Relaxed structures from a DFT study of interstitial Al at the Si core of the basal 30° Shockley partial in SiC (P63mc)

They can include metastable forms and reference structures, such as a clean host or a free molecule. Learned potentials proposed many of the starting structures, and made any amorphous part.

The defect in the dipole's cell (AlC448Si448, charge -3), relaxed in r2SCAN:
897
Lattice="19.1785 -20.1684 -0.681 18.2296 20.1684 0.7312 0 0 12.3107" pbc="T T T"
C 24.363 -2.806 0.007
Si 11.864 0.266 0.034
C 19.032 -2.833 0.14
Si 20.794 -2.197 0.103
C 15.387 -0.33 0.069
C 17.276 -17.957 0.205
Si 20.84 -17.333 0.205
C 20.886 -5.354 0.229
Si 19.096 -4.729 0.215
Si 24.488 -4.698 0.249
Si 15.481 -2.219 0.179
C 15.556 -15.434 0.293
C 20.892 -15.442 0.26
Si 19.119 -14.813 0.27
C 19.147 -12.914 0.302
C 24.507 -12.927 0.331
Si 15.59 -12.293 0.329
Si 20.931 -12.294 0.303
C 15.593 -10.405 0.324
C 20.933 -10.399 0.307
Si 17.37 -9.775 0.302
Si 22.715 -9.765 0.333
C 12.032 -7.895 0.348
C 17.358 -7.881 0.277
C 22.701 -7.862 0.322
Si 15.579 -7.264 0.29
Si 20.915 -7.246 0.28
C 15.556 -5.378 0.26
Si 13.777 -4.757 0.302
C 13.735 -2.865 0.265
Si 10.246 -2.317 0.329
C 13.811 -12.904 0.364
C 10.259 -10.393 0.42
C 26.29 -10.406 0.405
Si 12.038 -9.778 0.371
Si 10.253 -7.287 0.409
Si 26.285 -7.217 0.443
C 10.248 -5.415 0.414
Si 28.074 -9.772 0.476
C 28.073 -7.867 0.515
C 26.286 -5.321 0.457
Si 8.479 -4.785 0.49
C 8.486 -2.908 0.531
C 31.71 -5.367 0.645
Si 29.936 -4.71 0.619
Si 8.665 0.251 0.588
C 3.226 -2.847 0.673
C 30.061 -2.821 0.743
Si 5.001 -2.219 0.652
C 5.078 -0.329 0.748
Si 31.822 -2.194 0.77
Si 3.33 0.316 0.781
Al 27.246 -1.783 0.929
C 31.917 -0.299 0.877
Si 35.434 0.323 0.859
C 3.43 2.202 0.879
Si 7.051 2.787 0.938
Si 30.171 0.354 0.95
C 8.849 2.115 0.985
C 30.218 2.25 1.036
Si 33.745 2.843 0.974
C 7.093 4.686 1.006
Si 5.306 5.336 0.976
Si 28.477 2.935 1.127
Si 10.695 5.295 1.128
Si 32.022 5.37 1.071
C 10.694 7.21 1.14
Si 7.115 7.859 1.059
C 28.491 4.81 1.15
Si 26.716 5.411 1.218
C 26.712 7.294 1.218
Si 12.475 7.848 1.217
Si 28.492 7.899 1.163
C 12.473 9.744 1.232
Si 24.929 10.397 1.219
C 24.931 12.278 1.216
C 25.001 2.253 1.267
Si 12.517 2.786 1.342
Si 23.23 2.863 1.329
C 12.496 4.683 1.257
C 17.863 4.725 1.343
C 23.182 4.753 1.295
Si 16.074 5.347 1.32
Si 21.406 5.371 1.321
C 16.054 7.243 1.285
C 21.385 7.263 1.298
Si 17.829 7.874 1.302
Si 23.157 7.894 1.272
C 17.822 9.762 1.295
C 23.152 9.774 1.258
Si 14.256 10.384 1.274
Si 19.6 10.398 1.29
C 14.269 12.281 1.3
C 19.61 12.289 1.301
Si 12.49 12.913 1.28
Si 17.835 12.914 1.317
Si 23.161 12.908 1.266
C 23.178 14.789 1.3
Si 21.415 15.431 1.342
Si 25.102 0.353 1.354
C 14.334 2.189 1.403
C 19.699 2.217 1.394
Si 17.912 2.837 1.402
C 17.865 14.801 1.355
Si 16.095 15.437 1.365
C 16.152 17.331 1.432
Si 17.936 17.965 1.437
C 18.05 -0.321 1.547
C 23.363 -0.298 1.459
Si 19.799 0.322 1.497
C 18.015 19.858 1.51
C 21.753 -2.818 1.648
Si 23.552 -2.179 1.603
Si 14.443 0.298 1.582
C 19.937 -17.96 1.731
C 16.383 -2.847 1.717
Si 18.137 -2.209 1.664
C 12.657 -0.352 1.681
Si 18.172 -17.331 1.752
C 18.22 -15.44 1.804
Si 16.451 -14.811 1.832
Si 21.796 -14.82 1.808
C 21.824 -12.918 1.842
Si 18.257 -12.294 1.843
C 18.26 -10.403 1.841
Si 20.039 -9.771 1.841
C 14.691 -7.883 1.838
C 20.026 -7.874 1.82
Si 18.244 -7.256 1.808
C 18.217 -5.367 1.766
C 23.586 -5.328 1.804
Si 16.435 -4.741 1.78
Si 21.788 -4.715 1.755
Si 12.821 -2.233 1.796
C 16.477 -12.914 1.861
Si 12.928 -12.281 1.912
Si 23.61 -12.298 1.866
C 12.928 -10.4 1.902
C 23.61 -10.401 1.88
Si 14.703 -9.776 1.864
Si 25.394 -9.769 1.937
Si 12.911 -7.269 1.875
Si 23.601 -7.231 1.864
C 12.89 -5.382 1.857
Si 11.111 -4.759 1.935
C 11.063 -2.834 1.943
Si 9.367 -9.778 1.967
C 9.363 -7.901 1.954
C 25.384 -7.866 1.959
Si 7.591 -7.277 2.015
C 7.599 -5.403 2.04
Si 27.251 -4.732 2.042
Si 28.992 -7.254 2.074
C 29.033 -5.379 2.115
Si 5.84 -4.751 2.104
Si 7.664 -2.257 2.113
Si 32.608 -4.728 2.208
C 5.878 -2.859 2.164
Si 2.355 -2.206 2.225
C 7.826 -0.368 2.191
C 27.474 -2.962 2.336
C 32.688 -2.832 2.304
Si 29.213 -2.186 2.338
Si 34.466 -2.201 2.311
C 2.428 -0.315 2.3
Si 0.675 0.322 2.329
Si 6.025 0.291 2.276
Si 27.68 0.482 2.286
C 34.546 -0.307 2.394
Si 32.786 0.33 2.436
C 6.129 2.175 2.445
Si 4.345 2.819 2.435
C 29.346 -0.29 2.522
C 32.856 2.22 2.514
C 4.399 4.713 2.498
Si 9.778 2.728 2.613
Si 31.102 2.863 2.575
C 9.792 4.646 2.632
C 31.132 4.754 2.617
Si 8 5.308 2.57
C 8.013 7.221 2.604
C 27.627 2.333 2.7
Si 29.373 5.407 2.681
C 29.38 7.291 2.694
Si 9.796 7.846 2.671
C 9.794 9.748 2.702
C 25.817 9.775 2.749
Si 25.871 2.901 2.786
C 25.832 4.783 2.771
Si 13.392 5.326 2.799
Si 24.061 5.39 2.819
C 13.378 7.227 2.77
C 18.722 7.253 2.845
C 24.047 7.278 2.806
Si 15.155 7.862 2.815
Si 20.496 7.882 2.837
Si 25.823 7.899 2.762
C 15.15 9.753 2.817
C 20.489 9.768 2.826
Si 11.58 10.379 2.766
Si 16.93 10.391 2.834
Si 22.265 10.401 2.803
C 11.593 12.275 2.802
C 22.271 12.288 2.807
Si 15.164 12.911 2.85
Si 20.5 12.914 2.841
C 26.082 -0.313 2.919
C 11.604 2.135 2.883
C 17.028 2.206 2.948
C 22.355 2.226 2.883
Si 15.231 2.823 2.931
Si 20.575 2.845 2.917
C 15.188 4.712 2.859
C 20.526 4.734 2.871
Si 18.744 5.358 2.875
C 16.942 12.285 2.852
C 15.201 14.8 2.893
C 20.524 14.798 2.877
Si 18.758 15.435 2.903
C 20.698 -0.312 3.046
Si 22.453 0.328 2.984
C 18.807 17.327 2.964
C 15.393 -0.335 3.11
Si 17.137 0.311 3.059
C 19.048 -2.834 3.208
C 24.484 -2.811 3.22
Si 15.477 -2.223 3.239
Si 20.82 -2.201 3.166
C 17.278 -17.956 3.285
Si 20.842 -17.334 3.28
C 20.893 -15.443 3.337
Si 19.119 -14.813 3.348
C 15.555 -5.379 3.332
C 20.892 -5.354 3.3
Si 19.101 -4.73 3.288
C 13.733 -2.869 3.32
Si 11.784 0.256 3.282
C 15.558 -15.433 3.372
C 13.812 -12.902 3.442
C 19.147 -12.914 3.379
C 24.505 -12.926 3.408
Si 15.591 -12.292 3.405
Si 20.931 -12.294 3.38
C 15.593 -10.405 3.398
C 20.933 -10.4 3.384
Si 12.038 -9.777 3.446
Si 17.37 -9.776 3.378
Si 22.715 -9.766 3.409
C 12.032 -7.894 3.425
C 17.357 -7.882 3.352
C 22.703 -7.863 3.398
Si 15.579 -7.265 3.366
Si 20.916 -7.246 3.355
Si 13.777 -4.76 3.373
Si 24.495 -4.712 3.352
Si 26.297 -2.182 3.436
C 10.258 -10.391 3.497
C 26.29 -10.41 3.486
Si 10.252 -7.288 3.477
Si 26.282 -7.242 3.52
C 10.246 -5.418 3.484
C 26.279 -5.36 3.521
Si 28.075 -9.778 3.555
C 28.073 -7.874 3.592
Si 8.476 -4.791 3.579
C 8.473 -2.919 3.641
Si 10.224 -2.315 3.59
C 31.703 -5.366 3.724
Si 29.928 -4.717 3.697
C 3.227 -2.847 3.745
Si 5.003 -2.219 3.721
C 5.087 -0.328 3.792
Si 3.334 0.316 3.84
Si 8.59 0.265 3.835
C 30.052 -2.83 3.855
Si 31.816 -2.189 3.865
Si 35.439 0.324 3.941
C 31.899 -0.293 3.98
Si 30.144 0.371 4.047
C 3.433 2.201 3.954
Si 7.036 2.804 4.025
C 8.814 2.139 4.082
C 30.22 2.256 4.127
Si 33.748 2.845 4.055
C 7.085 4.696 4.085
Si 5.302 5.339 4.053
Si 32.024 5.373 4.15
Si 7.114 7.856 4.138
C 10.214 -0.507 4.151
Si 28.478 2.919 4.213
C 28.492 4.802 4.232
Si 10.697 5.296 4.203
C 10.694 7.21 4.218
Si 28.493 7.902 4.24
C 24.997 2.25 4.342
C 12.502 4.688 4.329
Si 26.72 5.411 4.292
C 26.713 7.294 4.293
Si 12.475 7.848 4.297
Si 23.157 7.895 4.347
C 12.472 9.745 4.314
C 23.152 9.775 4.334
Si 24.929 10.398 4.295
C 24.931 12.28 4.293
Si 23.162 12.909 4.341
Si 25.121 0.353 4.426
Si 12.531 2.796 4.413
Si 23.225 2.86 4.401
C 17.86 4.724 4.42
C 23.182 4.751 4.371
Si 16.072 5.346 4.397
Si 21.405 5.371 4.397
C 16.053 7.242 4.364
C 21.386 7.263 4.376
Si 17.828 7.874 4.379
C 17.822 9.762 4.373
Si 14.255 10.385 4.352
Si 19.6 10.398 4.368
C 14.267 12.282 4.38
C 19.61 12.289 4.379
Si 12.487 12.913 4.356
Si 17.835 12.914 4.396
C 17.866 14.8 4.435
C 23.179 14.79 4.373
Si 16.097 15.436 4.447
Si 21.415 15.431 4.418
C 23.358 -0.296 4.524
C 14.351 2.19 4.475
C 19.692 2.216 4.467
Si 17.906 2.835 4.477
C 16.159 17.33 4.52
Si 17.94 17.965 4.52
C 18.026 -0.32 4.619
Si 14.527 0.297 4.643
Si 19.782 0.32 4.565
C 18.018 19.858 4.592
C 21.723 -2.823 4.727
Si 18.123 -2.21 4.727
Si 23.503 -2.183 4.698
C 12.841 -0.369 4.736
C 19.941 -17.96 4.809
Si 18.175 -17.33 4.83
C 18.212 -5.368 4.837
Si 21.779 -4.722 4.831
C 16.366 -2.845 4.787
C 18.222 -15.439 4.882
Si 16.453 -14.809 4.911
Si 21.793 -14.816 4.887
C 16.476 -12.912 4.939
C 21.823 -12.916 4.92
Si 18.257 -12.294 4.921
Si 23.61 -12.299 4.944
C 18.26 -10.403 4.918
Si 14.708 -9.78 4.941
Si 20.038 -9.773 4.917
C 14.703 -7.895 4.916
C 20.024 -7.876 4.894
Si 18.241 -7.257 4.883
Si 23.596 -7.238 4.945
C 12.923 -5.421 4.934
C 23.576 -5.343 4.887
Si 16.428 -4.74 4.854
Si 12.866 -2.261 4.869
Si 12.93 -12.276 4.989
C 12.93 -10.396 4.98
C 23.609 -10.402 4.958
Si 9.368 -9.772 5.045
Si 25.393 -9.769 5.019
C 9.366 -7.892 5.032
C 25.382 -7.866 5.042
Si 12.928 -7.288 4.952
Si 11.15 -4.839 5.009
C 11.162 -3.01 5.011
Si 7.59 -7.279 5.094
Si 28.968 -7.231 5.15
C 7.592 -5.407 5.121
Si 27.192 -4.672 5.06
C 27.211 -2.75 5.066
C 28.982 -5.33 5.189
Si 5.831 -4.756 5.183
C 5.846 -2.872 5.243
Si 7.602 -2.249 5.195
Si 32.6 -4.726 5.286
Si 2.365 -2.207 5.304
Si 29.049 -2.152 5.321
C 7.615 -0.359 5.291
C 32.679 -2.833 5.386
Si 34.462 -2.2 5.392
C 2.447 -0.315 5.377
Si 0.686 0.321 5.407
Si 5.929 0.307 5.368
C 29.184 -0.26 5.546
C 34.548 -0.306 5.472
Si 32.793 0.334 5.51
C 6.105 2.188 5.527
Si 4.335 2.83 5.515
C 32.858 2.224 5.593
C 4.393 4.72 5.576
Si 8.002 5.308 5.647
Si 9.796 2.742 5.683
Si 31.105 2.87 5.654
C 9.798 4.654 5.709
C 31.134 4.759 5.696
C 8.013 7.221 5.683
C 27.589 2.376 5.762
Si 25.835 2.937 5.85
C 25.823 4.806 5.845
Si 29.378 5.418 5.752
C 29.382 7.298 5.769
Si 9.796 7.846 5.75
Si 25.822 7.903 5.838
C 9.792 9.75 5.783
C 25.818 9.779 5.826
Si 11.573 10.389 5.844
C 10.242 -0.516 5.89
C 11.636 2.153 5.943
C 15.186 4.711 5.939
C 20.522 4.738 5.947
Si 13.389 5.324 5.88
Si 24.052 5.402 5.895
C 13.376 7.226 5.851
C 18.721 7.254 5.922
C 24.043 7.286 5.883
Si 15.154 7.863 5.894
Si 20.494 7.885 5.913
C 15.148 9.755 5.896
C 20.489 9.77 5.903
Si 16.929 10.392 5.911
Si 22.265 10.402 5.88
C 11.576 12.294 5.879
C 16.94 12.287 5.93
C 22.273 12.29 5.884
Si 15.161 12.913 5.928
Si 20.501 12.915 5.918
C 25.936 -0.269 5.998
Si 22.426 0.34 6.041
C 17.026 2.206 6.029
C 22.342 2.235 5.955
Si 15.228 2.822 6.012
Si 20.566 2.849 5.99
Si 18.742 5.36 5.951
C 15.195 14.802 5.972
C 20.527 14.799 5.955
Si 18.76 15.435 5.981
C 18.814 17.328 6.044
C 20.676 -0.31 6.109
Si 27.595 0.555 6.121
Si 20.765 -2.201 6.223
C 15.385 -0.331 6.221
Si 11.864 0.266 6.189
Si 17.132 0.311 6.154
C 19.011 -2.838 6.271
C 24.4 -2.8 6.293
Si 15.477 -2.22 6.327
C 17.279 -17.955 6.362
Si 20.841 -17.332 6.361
C 15.559 -15.431 6.45
C 20.892 -15.442 6.416
Si 19.119 -14.813 6.426
C 17.358 -7.881 6.43
Si 15.579 -7.263 6.444
Si 20.911 -7.251 6.43
C 15.555 -5.378 6.412
C 20.88 -5.362 6.372
Si 19.09 -4.732 6.361
Si 24.464 -4.702 6.431
C 13.732 -2.865 6.417
Si 26.179 -2.117 6.417
C 13.812 -12.899 6.52
C 19.146 -12.915 6.457
C 24.507 -12.927 6.486
Si 15.591 -12.291 6.485
Si 20.93 -12.295 6.459
C 15.594 -10.403 6.479
C 20.931 -10.402 6.462
Si 12.039 -9.776 6.526
Si 17.37 -9.775 6.456
Si 22.713 -9.769 6.487
C 12.033 -7.893 6.504
C 22.696 -7.872 6.474
Si 13.776 -4.757 6.455
Si 10.247 -2.317 6.484
C 10.259 -10.39 6.575
C 26.291 -10.405 6.566
Si 28.072 -9.767 6.632
Si 10.253 -7.287 6.565
Si 26.281 -7.209 6.592
C 10.248 -5.415 6.569
C 26.272 -5.298 6.584
Si 8.479 -4.785 6.646
C 28.065 -7.855 6.67
C 8.486 -2.908 6.686
Si 8.665 0.251 6.743
C 31.676 -5.348 6.797
Si 29.892 -4.691 6.764
C 3.228 -2.847 6.83
Si 5.003 -2.219 6.808
C 29.929 -2.796 6.87
Si 31.76 -2.19 6.913
C 5.079 -0.329 6.904
Si 3.331 0.316 6.937
C 31.886 -0.295 7.031
Si 35.438 0.325 7.016
C 3.431 2.202 7.035
Si 30.143 0.346 7.1
C 8.849 2.115 7.141
Si 7.051 2.787 7.093
Si 33.749 2.847 7.132
Si 5.306 5.336 7.132
C 30.203 2.247 7.189
C 7.093 4.686 7.162
Si 32.026 5.377 7.227
Si 7.116 7.859 7.217
Si 28.479 2.974 7.282
C 28.492 4.832 7.304
Si 10.696 5.296 7.285
C 10.694 7.211 7.298
Si 28.493 7.904 7.318
C 24.965 2.303 7.405
C 12.496 4.683 7.413
C 23.17 4.769 7.448
Si 26.714 5.425 7.369
C 16.053 7.244 7.441
C 26.712 7.302 7.371
Si 12.473 7.852 7.374
Si 23.154 7.898 7.425
C 12.468 9.753 7.391
C 23.151 9.777 7.412
Si 14.251 10.39 7.43
Si 19.6 10.399 7.445
Si 24.929 10.398 7.374
C 24.931 12.279 7.372
Si 12.473 12.926 7.434
Si 23.162 12.908 7.421
Si 25.007 0.423 7.483
C 19.693 2.219 7.545
Si 12.518 2.786 7.498
Si 23.2 2.888 7.476
C 17.86 4.727 7.497
Si 16.073 5.348 7.475
Si 21.396 5.38 7.475
C 21.381 7.269 7.454
Si 17.828 7.875 7.456
C 17.822 9.763 7.45
C 14.257 12.29 7.456
C 19.609 12.29 7.456
Si 17.834 12.915 7.473
C 17.864 14.801 7.511
C 23.179 14.789 7.456
Si 16.094 15.438 7.523
Si 21.416 15.431 7.498
C 23.288 -0.285 7.597
Si 19.783 0.323 7.642
C 14.336 2.189 7.559
Si 17.907 2.838 7.555
C 16.158 17.33 7.595
Si 17.94 17.966 7.596
Si 23.369 -2.185 7.719
C 18.039 -0.322 7.696
Si 14.445 0.298 7.737
C 18.018 19.858 7.667
C 21.627 -2.827 7.774
Si 18.12 -2.212 7.806
C 12.658 -0.353 7.837
C 19.938 -17.959 7.887
Si 18.173 -17.329 7.908
C 18.213 -5.368 7.916
Si 16.431 -4.741 7.932
Si 21.755 -4.723 7.902
C 16.371 -2.849 7.866
C 18.221 -15.439 7.96
Si 16.452 -14.809 7.989
Si 21.797 -14.819 7.964
C 16.477 -12.913 8.017
C 21.825 -12.916 7.998
Si 18.257 -12.294 7.999
Si 23.612 -12.295 8.021
C 18.26 -10.403 7.996
C 23.612 -10.396 8.035
Si 14.704 -9.774 8.019
Si 20.038 -9.773 7.996
C 14.693 -7.882 7.994
C 20.023 -7.876 7.973
Si 12.912 -7.268 8.03
Si 18.242 -7.256 7.962
Si 23.587 -7.24 8.017
C 12.891 -5.381 8.012
C 23.556 -5.355 7.954
Si 12.823 -2.234 7.951
Si 12.93 -12.277 8.067
C 12.929 -10.397 8.058
Si 9.367 -9.776 8.123
Si 25.396 -9.755 8.096
C 9.363 -7.9 8.11
C 25.384 -7.84 8.117
Si 11.111 -4.759 8.091
C 11.064 -2.833 8.098
C 27.147 -2.69 8.098
Si 7.591 -7.277 8.171
Si 28.959 -7.211 8.23
C 7.6 -5.403 8.196
Si 27.167 -4.627 8.151
C 28.964 -5.304 8.268
Si 5.841 -4.751 8.26
C 5.879 -2.859 8.32
Si 7.665 -2.257 8.269
C 7.827 -0.368 8.346
Si 32.59 -4.722 8.358
C 32.651 -2.827 8.437
Si 2.357 -2.206 8.381
Si 29.024 -2.142 8.42
Si 6.026 0.291 8.431
Si 34.448 -2.199 8.456
C 2.429 -0.315 8.456
C 34.537 -0.305 8.542
Si 0.677 0.323 8.485
Si 27.608 0.561 8.468
Si 32.778 0.333 8.584
C 6.129 2.176 8.601
Si 4.346 2.82 8.591
C 29.253 -0.274 8.653
C 32.851 2.223 8.664
Si 31.098 2.869 8.725
C 4.399 4.714 8.654
Si 8 5.309 8.726
C 27.6 2.38 8.834
Si 9.778 2.728 8.769
C 9.792 4.647 8.787
C 31.132 4.759 8.767
Si 29.376 5.418 8.838
C 8.013 7.223 8.761
C 29.381 7.299 8.849
Si 9.795 7.851 8.827
Si 25.836 2.942 8.927
C 25.824 4.81 8.921
C 13.378 7.229 8.925
Si 25.821 7.903 8.918
C 9.789 9.758 8.859
C 25.817 9.778 8.905
Si 11.57 10.396 8.922
C 25.935 -0.123 9
C 11.605 2.135 9.039
C 22.337 2.244 9.037
C 15.188 4.712 9.014
C 20.519 4.742 9.026
Si 13.392 5.327 8.954
Si 18.739 5.362 9.03
Si 24.05 5.405 8.973
C 18.72 7.256 9
C 24.042 7.289 8.961
Si 15.155 7.865 8.97
Si 20.492 7.887 8.992
C 15.148 9.757 8.971
C 20.488 9.771 8.981
Si 16.928 10.394 8.989
Si 22.265 10.403 8.958
C 11.568 12.305 8.958
C 16.938 12.289 9.006
C 22.272 12.289 8.963
Si 15.158 12.916 9.004
Si 20.5 12.915 8.996
C 15.188 14.806 9.045
C 20.525 14.799 9.032
Si 22.408 0.349 9.129
C 17.03 2.206 9.105
Si 15.232 2.823 9.087
Si 20.562 2.853 9.071
Si 18.759 15.435 9.058
C 18.81 17.327 9.121
C 24.198 -2.819 9.237
Si 25.872 -1.967 9.234
C 20.666 -0.308 9.198
Si 17.139 0.31 9.217
Si 20.748 -2.198 9.307
C 15.395 -0.335 9.268
C 17.276 -17.956 9.438
Si 20.842 -17.333 9.436
Si 19.087 -4.731 9.443
C 19.002 -2.837 9.36
Si 15.48 -2.223 9.397
Si 11.786 0.256 9.438
C 15.557 -15.433 9.526
C 20.893 -15.441 9.493
Si 19.119 -14.813 9.504
C 19.147 -12.914 9.535
Si 20.93 -12.294 9.536
C 20.931 -10.4 9.54
Si 17.37 -9.775 9.534
C 17.359 -7.88 9.508
Si 15.58 -7.263 9.523
Si 20.911 -7.25 9.51
C 15.557 -5.377 9.489
C 20.877 -5.358 9.455
Si 13.778 -4.759 9.529
Si 24.437 -4.691 9.486
C 13.735 -2.869 9.477
C 13.811 -12.902 9.597
C 24.506 -12.923 9.564
Si 15.59 -12.292 9.561
C 15.593 -10.404 9.554
C 26.29 -10.401 9.64
Si 12.038 -9.777 9.602
Si 22.713 -9.767 9.565
C 12.033 -7.894 9.581
C 22.696 -7.869 9.553
Si 10.253 -7.288 9.633
C 10.247 -5.418 9.64
C 10.258 -10.391 9.654
Si 28.07 -9.76 9.709
C 28.064 -7.845 9.749
Si 26.281 -7.18 9.676
C 26.272 -5.245 9.685
Si 8.476 -4.791 9.735
Si 10.226 -2.315 9.746
Si 29.902 -4.696 9.846
C 8.474 -2.919 9.797
C 31.684 -5.353 9.873
C 3.228 -2.847 9.901
C 29.96 -2.806 9.937
Si 5.004 -2.219 9.877
C 5.087 -0.328 9.947
Si 31.769 -2.185 9.983
Si 3.334 0.316 9.995
Si 8.591 0.265 9.99
C 31.884 -0.291 10.11
Si 35.435 0.324 10.091
C 3.433 2.202 10.11
Si 30.132 0.373 10.181
C 8.814 2.139 10.237
Si 7.036 2.805 10.18
Si 33.746 2.845 10.207
C 7.085 4.697 10.24
Si 5.303 5.341 10.209
C 10.215 -0.507 10.307
C 30.21 2.26 10.26
Si 32.023 5.373 10.303
Si 7.115 7.861 10.293
Si 28.471 2.927 10.363
C 28.488 4.807 10.381
Si 10.697 5.298 10.358
C 10.694 7.212 10.372
Si 12.475 7.851 10.45
Si 28.492 7.903 10.397
C 24.932 12.28 10.448
Si 25.054 0.462 10.547
C 24.967 2.324 10.485
C 12.502 4.688 10.484
C 23.17 4.772 10.526
Si 26.716 5.415 10.451
C 16.053 7.243 10.518
C 21.381 7.27 10.531
C 26.711 7.297 10.45
Si 17.828 7.875 10.535
Si 23.155 7.898 10.504
C 12.47 9.751 10.465
C 17.822 9.763 10.527
C 23.152 9.777 10.491
Si 14.252 10.389 10.506
Si 19.599 10.399 10.524
Si 24.93 10.399 10.452
C 14.26 12.288 10.533
C 19.609 12.29 10.534
Si 12.478 12.924 10.512
Si 17.833 12.915 10.55
Si 23.162 12.909 10.497
C 23.179 14.79 10.529
C 14.352 2.19 10.632
C 19.694 2.218 10.629
Si 12.531 2.796 10.568
Si 17.907 2.836 10.636
Si 23.203 2.891 10.556
C 17.86 4.725 10.577
Si 16.072 5.346 10.553
Si 21.397 5.381 10.553
C 17.863 14.801 10.588
Si 16.092 15.438 10.597
Si 21.416 15.431 10.573
C 23.321 -0.278 10.662
Si 19.783 0.322 10.732
C 16.151 17.331 10.663
Si 17.935 17.966 10.669
C 18.015 19.858 10.744
Si 23.352 -2.178 10.781
C 18.029 -0.32 10.784
Si 14.53 0.297 10.8
C 21.629 -2.827 10.867
Si 18.124 -2.209 10.897
C 12.843 -0.369 10.893
C 19.939 -17.96 10.963
Si 18.172 -17.331 10.985
C 18.221 -15.44 11.037
Si 21.793 -14.815 11.043
Si 18.242 -7.255 11.042
C 18.213 -5.365 11
C 23.561 -5.342 11.034
Si 16.428 -4.739 11.014
Si 21.759 -4.723 10.986
C 16.368 -2.844 10.952
Si 12.868 -2.261 11.026
Si 16.451 -14.811 11.066
C 16.476 -12.913 11.095
C 21.824 -12.914 11.076
Si 12.928 -12.28 11.145
Si 18.257 -12.294 11.076
Si 23.611 -12.295 11.1
C 12.929 -10.398 11.135
C 18.26 -10.403 11.074
C 23.612 -10.395 11.114
Si 14.708 -9.781 11.097
Si 20.038 -9.771 11.074
C 14.703 -7.895 11.072
C 20.024 -7.873 11.053
Si 12.929 -7.288 11.108
Si 23.59 -7.233 11.095
C 12.924 -5.42 11.09
Si 9.368 -9.773 11.201
Si 25.396 -9.756 11.169
C 9.366 -7.893 11.188
C 25.384 -7.843 11.19
Si 7.59 -7.279 11.25
Si 11.151 -4.839 11.165
C 11.164 -3.01 11.168
Si 28.981 -7.232 11.311
C 7.592 -5.407 11.276
Si 5.831 -4.756 11.338
Si 27.25 -4.655 11.305
C 29.016 -5.348 11.354
Si 32.599 -4.725 11.435
C 5.846 -2.872 11.399
Si 7.602 -2.249 11.351
Si 25.838 -2.02 11.447
C 7.615 -0.359 11.446
C 32.666 -2.83 11.509
Si 2.362 -2.207 11.458
Si 34.454 -2.2 11.53
Si 29.146 -2.141 11.533
C 2.445 -0.315 11.532
Si 5.929 0.307 11.523
C 27.45 -2.846 11.578
C 34.544 -0.307 11.618
Si 0.683 0.321 11.561
C 29.253 -0.247 11.691
Si 32.788 0.331 11.655
C 6.104 2.188 11.682
C 32.854 2.221 11.741
Si 4.335 2.831 11.67
C 4.393 4.721 11.731
Si 9.796 2.742 11.837
Si 31.1 2.864 11.801
C 31.13 4.754 11.846
Si 8.002 5.309 11.801
C 8.013 7.222 11.837
C 27.594 2.356 11.894
C 9.798 4.654 11.863
Si 29.373 5.41 11.91
C 29.38 7.293 11.926
Si 9.796 7.849 11.903
C 9.792 9.755 11.933
C 10.242 -0.516 12.045
Si 25.849 2.926 12.009
C 25.824 4.8 12.007
Si 13.39 5.324 12.034
C 13.377 7.226 12.003
C 24.044 7.285 12.039
Si 15.155 7.862 12.048
Si 25.822 7.901 11.996
C 15.149 9.754 12.048
C 25.818 9.778 11.982
Si 11.576 10.388 11.999
Si 22.265 10.402 12.036
C 11.584 12.288 12.036
C 22.272 12.29 12.04
C 25.933 -0.218 12.058
C 11.635 2.154 12.098
C 22.354 2.235 12.119
C 15.187 4.711 12.095
C 20.525 4.737 12.104
Si 18.743 5.36 12.108
Si 24.054 5.4 12.053
C 18.722 7.254 12.078
Si 20.494 7.885 12.071
C 20.489 9.77 12.059
Si 16.929 10.392 12.066
C 16.94 12.287 12.083
Si 15.162 12.913 12.081
Si 20.5 12.915 12.073
C 15.195 14.802 12.122
C 20.526 14.8 12.109
Si 18.758 15.436 12.135
Si 22.451 0.339 12.215
C 17.028 2.206 12.188
Si 15.229 2.822 12.168
Si 20.573 2.848 12.152
C 18.81 17.328 12.196
C 20.697 -0.308 12.282
Si 17.136 0.312 12.317
Si 27.644 0.512 12.302
